Calculated properties

formula & symmetry & system & functional & volume per atom [A^3/atom] \\
\hline
GaB2N2As & P3m1 & 2.5 GPa & DFT-PBEsol & 10.2 \\